DFT results

Zn7InN2 (space group P4/mmm) by GGA-PBEsol → D_calc 7.053 g/cm^3, mean nearest-neighbor separation 2.247 Å, a 3.769 Å, c lattice constant 9.950 Å, average distance from the Zn site to its first coordination shell 2.457 Å
NaGaSi (space group P4/nmm, No. 129) by r²SCAN → D_calc 3.239 g/cm^3, mean nearest-neighbor separation 2.750 Å, a 4.128 Å, c lattice constant 7.268 Å, avg. NN distance at the Ga site (4 neighbors) 2.572 Å
Mn2CoPd (space group P4/mmm, No. 123) by GGA-PBEsol → D_calc 8.865 g/cm^3, mean nearest-neighbor separation 2.559 Å, a 4.133 Å, c lattice constant 3.019 Å, avg. NN distance at the Pd site (12 neighbors) 2.680 Å
Ac2Sc4O8IBr (space group I4/mmm, No. 139) by r²SCAN → D_calc 5.726 g/cm^3, mean nearest-neighbor separation 2.323 Å, a 5.499 Å, c lattice constant 18.58 Å, avg. NN distance at the Sc site (4 neighbors) 2.080 Å
MgCd2Cl6 (space group C2/m, No. 12) by r2SCAN+rVV10 → D_calc 3.563 g/cm^3, mean nearest-neighbor separation 2.566 Å, a 15.94 Å, b-axis lattice constant 3.756 Å, c lattice constant 7.306 Å, β (conventional cell) 100.2 degrees
CdSe (space group P63/mmc, No. 194) by GGA-PBEsol → D_calc 6.997 g/cm^3, mean nearest-neighbor separation 2.832 Å, a 3.993 Å, c lattice constant 6.580 Å, avg. NN distance at the Cd site (6 neighbors) 2.832 Å [measured: CdSe (hexagonal 6mm, P63mc): density = 5684 kg/m³]
Sc4CSeS2 (space group Cmme, No. 67) by r²SCAN → D_calc 4.004 g/cm^3, mean nearest-neighbor separation 2.439 Å, a 7.278 Å, b-axis lattice constant 10.47 Å, c lattice constant 7.290 Å
ZrSn3Te8 (space group Cm, No. 8) by r2SCAN+D3(BJ) → D_calc 6.284 g/cm^3, mean nearest-neighbor separation 2.930 Å, a 27.38 Å, b-axis lattice constant 4.052 Å, c lattice constant 7.225 Å, β (conventional cell) 104.5 degrees